CuNiLa2 (Amm2, #38), +6.75% [100]/[001] shear strain by v2-sregTM -> D(E) averaged from about 0.2 eV below to about 0.2 eV above E_F 0.945 states/eV per atom, mean magnitude of the group velocity on the Fermi surface 2.933 10⁵ m/s
GaMoOF2 (P4/mmm, #123) by LDA+SOC -> calculated energy gap 0.0 eV
CoTa3 (Cmmm, #65), at 8 gigapascals by EAM (force field) -> mean atomic volume 15 Å³/atom
K2TeO2F4 (I4/m, #87) by HSE06 -> calculated minimum direct energy gap 5.489 eV, Voigt–Reuss–Hill shear modulus 7.91 GPa, Young's modulus (Voigt–Reuss–Hill average) 20.49 GPa, elastic stiffness constant C11 23.46 GPa, elastic stiffness constant C12 10.56 GPa, elastic stiffness constant C13 12.47 GPa